crystal, system, method, result
gaseous Mn(OH)(hfac), name: (hexafluoroacetylacetonato)(hydroxo)manganese, ωB97X-D3(BJ), Hirshfeld partial charge on manganese 0.57 e; charge on the hydroxy group from Hirshfeld population analysis -0.29 e; q_Hirshfeld(hfac) -0.28 e; integrated spin density on the Mn atom (Hirshfeld partitioning) 4.68; spin population (Hirshfeld) of the hydroxido ligand 0.15; Hirshfeld spin population on the CF3C(O)CHC(O)CF3 ligand 0.17
gaseous MnCp(CO)2(PH3), name: dicarbonyl(cyclopentadienyl)(phosphine)manganese, ωB97X-D3(BJ), Hirshfeld partial charge on manganese -0.04 e; charge on the Cp moiety from Hirshfeld population analysis 0.05 e; Hirshfeld charge per carbonyl ligand -0.09 e; total Hirshfeld charge q of the PH3 moiety 0.17 e